{"compound": "BaCaSn2", "space_group": "Pmmn", "system": "face: (0 0 1), rich: Sn", "method": "DFT-r2SCAN", "minimum surface energy over (001) terminations at the highest allowed tin chemical potential [J/m²]": 0.28, "work function of the most stable (001) termination in the Sn-rich limit [eV]": 1.60}